BeTe [P-3m1] was studied in LDA, where its cell volume per atom equals 22.0 A^3/atom.